DFT results

interstitial C at the Σ5 (310)[001] symmetric tilt grain boundary in fluorite CoSi2, GB solute coverage = 1.12 atoms nm⁻² by r²SCAN (remark: not checked against measurements; a lower structure may exist) => segregation energy at the most favourable site relative to the corresponding bulk CoSi2 site, negative if bound -1.33 eV